InN (Pbam), temperature: 300 / Boltzmann equation in PET-MAD, on a structure that the potential relaxed and DFT didn't / average fractional linewidth Γ/ω at T = 300 K from the phonon BTE with an ML potential: 0.36 % / MLIP-BTE fraction of phonon thermal conductivity arising from intermode tunneling at 300 K: 0.29 % / 4ph share of the total scattering rate of heat-carrying phonons at 300 K (phonon BTE with an ML potential): 6.6 % / mean free path above which phonons carry half of the heat at 300 K (Boltzmann transport, machine-learned potential): 263.7 nm
calcium tellurite (No. 62) / DFT (r2SCAN) / crystallographic density D$_x$: 4.76 g/cc / decomposition energy ΔE$_d$ (compound minus competing phases): 32 meV atom⁻¹ / E$_{coh}$ per atom: 4.68 eV per atom
TiV$_3$Mn$_6$Fe$_8$Si$_6$ (No. 47) / DFT (r2SCAN) / magnetic moment: 0.0 μB/atom
FeCoBe (I4mm) / DFT (r2SCAN) / compression modulus: 163 GPa
CuAl$_4$ (No. 139) / DFT (PBEsol) / average volume per atom: 15 Å³/atom
KRuO$_3$ (No. 221) / hybrid DFT (HSE06) / calculated smallest direct band-gap energy E$_g$,dir: 1.41 eV
IrPSe (No. 198) / r2SCAN+rVV10 / magnetic moment: 0.0 μB/atom
nevskite (bismuth monoselenide) (No. 164) / rev-vdW-DF2 / crystallographic density D$_x$: 7.96 g/cc / decomposition energy ΔE$_d$ (compound minus competing phases): 2 meV atom⁻¹ / DOS at E$_F$: 0.07 per eV per atom; vs experiment: density = 8.31 g/cm³ (nevskite)
ordered Sn$_{0.75}$Ge$_{0.25}$ (No. 115), (113) facet / DFT (r2SCAN) / surface energy σ: 0.7 J/m²
Na$_2$Ta$_3$S$_6$ (No. 155) / DFT (r2SCAN) / calculated VBM–CBM gap: 0.0 eV
Cs$_2$ZnPb (No. 194), (11$\bar{2}$8) facet / DFT (r2SCAN) (remark: perhaps lowered by a distortion) / surface energy σ: 0.2 J/m²
tetragonal BiMg3Sm (#129) / DFT (r2SCAN) / r2SCAN resistivity of a square wire of width 8 nm at 300 K: 37.5 μΩ-cm